YCu4Ga in Cmmm
functional: PET-OMAD-S (machine-learned potential)
lowest optical phonon at the zone centre (negative if imaginary): 58.55 cm⁻¹

tetragonal intermetallic Pd2Ni4ZnCd5 in I4/mmm, at 6 GPa
functional: rev-vdW-DF2
calculated band gap: 0.00 eV

rhombohedral As2B5P2Sb in R3m
functional: PBEsol
lowest optical phonon at the zone centre (negative if imaginary): 85.02 cm⁻¹
mean electronic relative permittivity: 10.10
long-wavelength refractive index (mean over directions): 3.178

monoclinic ClF (chlorine monofluoride) in P21/c, at 4.5 GPa
functional: rVV10
remark: without LO-TO splitting
top optical phonon: 610 cm-1

hexagonal intermetallic SrPd2Ga3 in P6/mmm
functional: HSE06
remark: doubtful: it includes the strain energy of another functional's geometry
energy of formation: -0.73 eV/atom

Y2ErAuZn2 in P-3m1
functional: PET-OMat-S (machine-learned potential)
remark: without LO-TO splitting
top optical phonon: 159 cm-1

rhombohedral AlRhF6 (aluminum rhodium fluoride) in R-3
functional: r²SCAN
static permittivity: 5.0

tetragonal intermetallic HfPd6Cd in P4/mmm
functional: HSE06
volume: 16.0 Å³/atom